DFT results

At the HSE06, without spin-orbit coupling level, monoclinic Nd4Ga2O9 (space group P21/c) (remark: 4f levels left out) shows a calculated absorber energy bandgap (E_g) in the photodiode of 5.21 eV.
At the G0W0 from r2SCAN, with r2SCAN's spin-orbit correction level, Rb2Sn2O3 (space group R-3m) (wavelength: 580, thickness: 600, diameter: 10, bias: 0.5, gap: G0W0, bands: semilocal) shows a calculated absorber energy bandgap (E_g) in the photodiode of 2.33 eV.
At the HSE06, with r2SCAN's spin-orbit correction level, zinc-blende gallium antimonide (wavelength: 670, thickness: 2000, diameter: 20, bias: 3, gap: HSE06, bands: semilocal) shows a calculated absorber energy bandgap (E_g) in the photodiode of 0.66 eV.
According to HSE06, with r2SCAN's spin-orbit correction, rhombohedral Pb2TeI2 (space group R-3m) (wavelength: 630, thickness: 500, diameter: 5, bias: 0, gap: HSE06, bands: semilocal) has a calculated absorber energy bandgap (E_g) in the photodiode of 1.09 eV.
According to HSE06, with r2SCAN's spin-orbit correction, cubic cadmium indium sulfide (space group Fd-3m) (wavelength: 355, thickness: 2000, diameter: 50, bias: 3, gap: HSE06, bands: semilocal) has a calculated absorber energy bandgap (E_g) in the photodiode of 2.24 eV.
According to HSE06, with r2SCAN's spin-orbit correction, orthorhombic Ba2PN3 (space group Cmce) (wavelength: 248, thickness: 2000, diameter: 50, bias: 3, gap: HSE06, bands: semilocal) has a calculated absorber energy bandgap (E_g) in the photodiode of 2.50 eV.
At the HSE06, with r2SCAN's spin-orbit correction level, SrAl2C2 (space group P-3m1) (wavelength: 405, thickness: 400, diameter: 20, bias: 0.8, gap: HSE06, bands: semilocal) shows a calculated absorber energy bandgap (E_g) in the photodiode of 1.12 eV.
At the HSE06, with r2SCAN's spin-orbit correction level, monoclinic YSbO4 (space group P2/c) (wavelength: 193, thickness: 1000, diameter: 30, bias: 2, gap: HSE06, bands: semilocal) shows a calculated absorber energy bandgap (E_g) in the photodiode of 4.40 eV.
At the HSE06, with r2SCAN's spin-orbit correction level, orthorhombic Pd2P3S (space group Pbcn) shows a calculated absorber energy bandgap (E_g) in the photodiode of 1.38 eV.
According to HSE06, with r2SCAN's spin-orbit correction, orthorhombic ordered Ga0.5Al0.5N (space group Pmn21) (wavelength: 248, thickness: 2000, diameter: 50, bias: 3, gap: HSE06, bands: semilocal) has a calculated absorber energy bandgap (E_g) in the photodiode of 4.30 eV.
According to HSE06, with r2SCAN's spin-orbit correction, monoclinic ordered WP2Te0.5Se1.5 (space group Pm) (wavelength: 630, thickness: 500, diameter: 5, bias: 0, gap: HSE06, bands: semilocal) has a calculated absorber energy bandgap (E_g) in the photodiode of 0.92 eV.
According to HSE06, with r2SCAN's spin-orbit correction, monoclinic Se8S (space group C2) (wavelength: 580, thickness: 500, diameter: 5, bias: 0, gap: HSE06, bands: semilocal) has a calculated absorber energy bandgap (E_g) in the photodiode of 1.71 eV.
According to HSE06, with r2SCAN's spin-orbit correction, trigonal ordered K0.5Na0.5ZnAs (space group P-3m1) (wavelength: 630, thickness: 600, diameter: 10, bias: 0.5, gap: HSE06, bands: semilocal) has a calculated absorber energy bandgap (E_g) in the photodiode of 1.22 eV.
According to HSE06, with r2SCAN's spin-orbit correction, normal spinel magnesium indium oxide (wavelength: 266, thickness: 1200, diameter: 40, bias: 3, gap: HSE06, bands: semilocal) has a calculated absorber energy bandgap (E_g) in the photodiode of 3.54 eV.
At the HSE06, with r2SCAN's spin-orbit correction level, BaSnGePN5 (space group P212121) (wavelength: 248, thickness: 2000, diameter: 50, bias: 3, gap: HSE06, bands: semilocal) shows a calculated absorber energy bandgap (E_g) in the photodiode of 3.02 eV.
According to HSE06, with r2SCAN's spin-orbit correction, tetragonal CuMg2AlTe4 (space group I-4) (wavelength: 355, thickness: 2000, diameter: 80, bias: 5, gap: HSE06, bands: hse06) has a calculated absorber energy bandgap (E_g) in the photodiode of 2.41 eV.
At the HSE06, with r2SCAN's spin-orbit correction level, Ga6GeAs4Se5 (space group C2) (wavelength: 580, thickness: 500, diameter: 5, bias: 0, gap: HSE06, bands: semilocal) shows a calculated absorber energy bandgap (E_g) in the photodiode of 1.44 eV.
According to HSE06, with r2SCAN's spin-orbit correction, cubic hafnium molybdate (space group P213) (wavelength: 213, thickness: 1000, diameter: 30, bias: 2, gap: HSE06, bands: semilocal) has a calculated absorber energy bandgap (E_g) in the photodiode of 4.98 eV.
At the HSE06, with r2SCAN's spin-orbit correction level, chalcopyrite InGaP2 (space group I-42d) (wavelength: 470, thickness: 400, diameter: 20, bias: 0.8, gap: HSE06, bands: semilocal) shows a calculated absorber energy bandgap (E_g) in the photodiode of 1.94 eV.
At the HSE06, with r2SCAN's spin-orbit correction level, cubic cesium germanium chloride (space group I-43m) (wavelength: 430, thickness: 500, diameter: 20, bias: 1.2, gap: HSE06, bands: semilocal) shows a calculated absorber energy bandgap (E_g) in the photodiode of 2.19 eV.
According to HSE06, with r2SCAN's spin-orbit correction, rhombohedral Sb2TeSe2 (space group R-3m) has a calculated absorber energy bandgap (E_g) in the photodiode of 0.50 eV.
According to HSE06, without spin-orbit coupling, Ca4MgAl10C10 (space group P-3m1) has a calculated absorber energy bandgap (E_g) in the photodiode of 1.63 eV.
According to HSE06, with r2SCAN's spin-orbit correction, orthorhombic MgGeAsP (space group I212121) (wavelength: 470, thickness: 500, diameter: 20, bias: 1.2, gap: HSE06, bands: semilocal) has a calculated absorber energy bandgap (E_g) in the photodiode of 1.93 eV.
At the HSE06, with r2SCAN's spin-orbit correction level, tetragonal TlGaAl2As4 (space group I-4) (wavelength: 630, thickness: 600, diameter: 10, bias: 0.5, gap: HSE06, bands: semilocal) shows a calculated absorber energy bandgap (E_g) in the photodiode of 1.29 eV.